Q: What does HSE06//r2SCAN+rVV10 give for a single Pd adatom on bare monoclinic ZrO2(-111) (remark: the same calculation in r2SCAN+rVV10 missed its lab check on barriers)?
A: The hopping diffusion barrier E_hop along the lowest-barrier direction is 0.393 eV and the hopping diffusion barrier along the second easiest direction is 0.397 eV.

Q: What does RPBE give for an isolated Mo adatom on 2 ML of pseudomorphic Ag on Pt(111) (remark: not checked against measurements; the added element's arrangement is assumed)?
A: The hopping diffusion barrier E_hop along the lowest-barrier direction is 0.008 eV.

Task: estimate the rev-vdW-DF2 result for a single Ag adatom on bare InAs(110) (remark: the same calculation in r2SCAN+rVV10 missed its lab check on barriers).
Answer: hopping diffusion barrier E_hop along the lowest-barrier direction 0.145 eV and hopping diffusion barrier along the second easiest direction 0.778 eV

Task: estimate the RPBE result for isolated Co_ad on Rh(111) (biaxial tension, ε = 1.5%) (remark: not checked against measurements).
Answer: hopping diffusion barrier E_hop along the lowest-barrier direction 0.184 eV